Simulation summary

When Zn7S2Se2Te3 (space group R3m) is calculated with PET-OMat-S+D3(BJ) (machine-learned potential), the Hill-averaged shear modulus G$_{H}$ is 25.46 GPa, the Hill Young's modulus E$_{H}$ is 66.50 GPa, the elastic constant C$_{11}$ is 96.72 GPa, the elastic constant C$_{12}$ is 38.11 GPa, the elastic constant C$_{13}$ is 33.87 GPa and the elastic constant C$_{33}$ is 109.1 GPa.

When trigonal HfAgRbF$_{6}$ (space group P312) is calculated with PBEsol, the Hill-averaged shear modulus G$_{H}$ is 6.76 GPa, the Hill Young's modulus E$_{H}$ is 18.31 GPa, the elastic constant C$_{11}$ is 39.04 GPa, the elastic constant C$_{12}$ is 28.28 GPa and the elastic constant C$_{13}$ is 14.92 GPa.

When orthorhombic ordered In$_{0.75}$Ga$_{0.25}$As$_{0.5}$Sb$_{0.5}$ (space group Pmm2) is calculated with PET-OMAD-S (machine-learned potential), the Hill-averaged shear modulus G$_{H}$ is 22.67 GPa, the Hill Young's modulus E$_{H}$ is 58.70 GPa, the isotropic Poisson ratio (VRH) is 0.295, the H$_{V}$ (empirical estimate) is 3.423 GPa, the longitudinal sound velocity v$_{l}$ (polycrystalline) is 3.724 km/s and the isotropic aggregate V$_{S}$ is 2.009 km/s.

We ran PBEsol on orthorhombic Al$_{2}$GaN$_{3}$ (space group Cmc2$_{1}$) and found that its Hill-averaged shear modulus G$_{H}$ is 115.3 GPa, its Hill Young's modulus E$_{H}$ is 289.7 GPa, its isotropic Poisson ratio (VRH) is 0.256, its H$_{V}$ (empirical estimate) is 17.41 GPa and its longitudinal sound velocity v$_{l}$ (polycrystalline) is 9.082 km/s.

We ran PBEsol on rhombohedral AgSr$_{2}$NaCl$_{6}$ (space group R3) and found that its Hill-averaged shear modulus G$_{H}$ is 7.21 GPa, its Hill Young's modulus E$_{H}$ is 19.92 GPa, its elastic constant C$_{11}$ is 39.33 GPa, its elastic constant C$_{12}$ is 26.02 GPa and its elastic constant C$_{13}$ is 22.87 GPa.

When monoclinic ordered MgPbP$_{0.5}$As$_{1.5}$ (space group C2) is calculated with PBEsol, the Hill-averaged shear modulus G$_{H}$ is 18.26 GPa, the Hill Young's modulus E$_{H}$ is 48.46 GPa, the maximum zone-centre phonon frequency ω$_{max}$ of the modelled cell is 335.7 cm⁻¹, the isotropic Poisson ratio (VRH) is 0.327, the longitudinal sound velocity v$_{l}$ (polycrystalline) is 3.670 km/s and the isotropic aggregate V$_{S}$ is 1.860 km/s.

When orthorhombic Al$_{4}$Rh$_{2}$Pt (space group Cmmm) is calculated with PET-OMat-S (machine-learned potential), the Hill-averaged shear modulus G$_{H}$ is 74.03 GPa, the Hill Young's modulus E$_{H}$ is 192.0 GPa, the isotropic Poisson ratio (VRH) is 0.297, the longitudinal sound velocity v$_{l}$ (polycrystalline) is 5.684 km/s, the isotropic aggregate V$_{S}$ is 3.055 km/s and the θ$_{D}$^el is 409.8 K.

We ran PET-OMAD-S (machine-learned potential) on HfTiSi2O8 (space group I-4m2) and found that its Hill-averaged shear modulus G$_{H}$ is 107.0 GPa, its Hill Young's modulus E$_{H}$ is 277.4 GPa, its maximum zone-centre phonon frequency ω$_{max}$ of the modelled cell is 1045 cm⁻¹, its ΔE$_{mix}$ vs. I41/amd HfSiO$_{4}$ and I41/amd TiSiO$_{4}$ is 15.75 meV atom⁻¹, its isotropic Poisson ratio (VRH) is 0.296 and its longitudinal sound velocity v$_{l}$ (polycrystalline) is 8.150 km/s.

We ran SevenNet-l3i5 (machine-learned potential) on tetragonal AgCs$_{2}$Cl (space group P4/mmm) and found that its Hill-averaged shear modulus G$_{H}$ is 5.93 GPa, its Hill Young's modulus E$_{H}$ is 14.85 GPa, its elastic constant C$_{11}$ is 24.92 GPa, its elastic constant C$_{12}$ is 2.33 GPa, its elastic constant C$_{13}$ is 2.40 GPa and its elastic constant C$_{33}$ is 26.15 GPa.

We ran PET-OMat-S (machine-learned potential) on tetragonal KN$_{3}$ (space group P4/mmm) and found that its Hill-averaged shear modulus G$_{H}$ is 7.13 GPa, its Hill Young's modulus E$_{H}$ is 19.04 GPa, its elastic constant C$_{11}$ is 31.42 GPa, its elastic constant C$_{12}$ is 5.68 GPa, its elastic constant C$_{13}$ is 8.86 GPa and its elastic constant C$_{33}$ is 80.29 GPa.

We ran HSEsol on cubic InFeBa$_{2}$O$_{6}$ (space group Fm-3m) (remark: not the ground state) and found that its Hill-averaged shear modulus G$_{H}$ is 94.29 GPa, its Hill Young's modulus E$_{H}$ is 236.9 GPa, its elastic constant C$_{11}$ is 280.4 GPa, its elastic constant C$_{12}$ is 103.0 GPa, its elastic constant C$_{44}$ is 98.20 GPa and its largest atomic spin magnetic moment is 2.743 Bohr magnetons.

We ran PET-OMat-S (machine-learned potential) on hexagonal TiHfCSb (space group P6$_{3}$mc) and found that its Hill-averaged shear modulus G$_{H}$ is 76.08 GPa, its Hill Young's modulus E$_{H}$ is 192.5 GPa, its elastic constant C$_{11}$ is 219.4 GPa, its elastic constant C$_{12}$ is 94.77 GPa, its elastic constant C$_{13}$ is 94.74 GPa and its elastic constant C$_{33}$ is 223.8 GPa.

When tetragonal AgZnTi$_{4}$Zr$_{6}$ (space group I4/mmm) is calculated with PET-MAD-S 1.6 (machine-learned potential), the Hill-averaged shear modulus G$_{H}$ is 27.26 GPa, the Hill Young's modulus E$_{H}$ is 74.10 GPa, the elastic constant C$_{11}$ is 108.3 GPa, the elastic constant C$_{12}$ is 73.94 GPa, the elastic constant C$_{13}$ is 81.33 GPa and the elastic constant C$_{33}$ is 100.0 GPa.

When monoclinic ordered ZnGeP$_{0.5}$As$_{1.5}$ (space group C2) is calculated with MACE-MPA-0+D3(BJ) (machine-learned potential), the Hill-averaged shear modulus G$_{H}$ is 29.77 GPa, the Hill Young's modulus E$_{H}$ is 78.96 GPa, the maximum zone-centre phonon frequency ω$_{max}$ of the modelled cell is 352.3 cm⁻¹, the isotropic Poisson ratio (VRH) is 0.326, the longitudinal sound velocity v$_{l}$ (polycrystalline) is 4.777 km/s and the isotropic aggregate V$_{S}$ is 2.426 km/s.

We ran SevenNet-l3i5 (machine-learned potential) on trigonal Co$_{3}$Fe$_{2}$Si (space group P-3m1) and found that its Hill-averaged shear modulus G$_{H}$ is 73.17 GPa, its Hill Young's modulus E$_{H}$ is 201.0 GPa, its elastic constant C$_{11}$ is 433.5 GPa, its elastic constant C$_{12}$ is 203.2 GPa, its elastic constant C$_{13}$ is 181.6 GPa and its elastic constant C$_{33}$ is 390.8 GPa.

When AsSeI (space group P21/m) is calculated with MACE-MPA-0+D3(BJ) (machine-learned potential), the Hill-averaged shear modulus G$_{H}$ is 10.67 GPa, the Hill Young's modulus E$_{H}$ is 28.25 GPa and the isotropic Poisson ratio (VRH) is 0.324.